First-principles data

harmonic transition-state theory on rev-vdW-DF2 run on the reaction cyclo[CCHCHCHCH]* → CHCHCHCHC* on Al/Cu-terminated η2-CuAl(001) (axes b < c < a) (remark: this method missed its lab check on barriers) finished: lg(k_fwd/s⁻¹) at 200 °C = -12.4, lg(k_fwd/s⁻¹) at 300 °C = -8.0, lg(k_fwd/s⁻¹) at 400 °C = -5.0, log10 of the reverse rate constant in s⁻¹ at 300 °C = 0.7